DFT results

Calculations on Ba3SrTaNbS9 (P3m1) with hybrid DFT (HSE06) yield a formation energy of -1.7 eV/atom.
With r2SCAN+D3(BJ)-ATM, we obtain for Ca3CdO4 (No. 65) a formation energy of -2.8 eV/atom.
With r2SCAN+SOC, we obtain for TaSi5Mo2Ru4 (No. 139) a formation energy of -0.4 eV/atom.
Calculations on Hg2Zn3S3Te2 (R3m) with SG4 yield a formation energy of -0.3 eV/atom.